Computed values

RPA@r2SCAN predicts that LaAu₂Sn₂ in I4/mmm has an energy of formation of -0.57 eV/atom.

BLYP+D3 gives Al2Se2ClBr in Cm an energy of formation of -1.45 eV/atom.

MACE-MPA-0 (machine-learned potential) predicts that Ca2NiPtIn4 in Amm2 has an energy of formation of -0.54 eV/atom.

HSE06 gives AgInSn in Pmc21 (remark: doubtful: it includes the strain energy of another functional's geometry) an energy of formation of 0.04 eV/atom.

r2SCAN-L gives Hf₄CN₃ in P3̄m1 an energy of formation of -1.62 eV/atom.

LDA gives LaScO₃ in R3c (remark: doubtful: it includes the strain energy of another functional's geometry) an energy of formation of -3.91 eV/atom.

rVV10 predicts that CaMnAs in P4/nmm has an energy of formation of -0.55 eV/atom.

r2SCAN+SOC predicts that In₂GeS in I4̄2d has an energy of formation of -0.36 eV/atom.